DFT results

compound & space group & functional & Ni 3d PDOS at E$_F$ (states/eV/Ni atom) & Pt 5d PDOS at E$_F$ (states/eV/Pt atom) & Te 5s PDOS at E$_F$ (states/eV/Te atom) & Te 5p PDOS at E$_F$ (states/eV/Te atom) \\
\hline
Ni$_2$PtTe$_6$ & C2/m, No. 12 & r2SCAN+rVV10 & 0.61 & 0.23 & 0.028 & 0.40 \\